DFT results

Crystal & System & Method & Remark & Calculated mean energy of the second-lowest majority-spin Mo d level in the gap (above the valence band edge) [eV] & Calculated bottom of the second-lowest majority-spin Mo d level in the gap (above the valence band edge) [eV] & Calculated top of the second-lowest majority-spin Mo d level in the gap (above the valence band edge) [eV] & Filling of the second-lowest majority-spin Mo d level in the gap [%] & Share on Mo of the second-lowest majority-spin Mo d level in the gap [%] \\
\hline
rutile GeO2 (P42/mnm) with Mo on 6.25% of the Ge sites (2.2×10²¹ cm⁻³) & periodic array of neutral dopants, at the undoped r2SCAN lattice, no spin-orbit coupling & TASK on r2SCAN geometries & not checked against measurements & 2.30 & 2.23 & 2.36 & 100 & 70 \\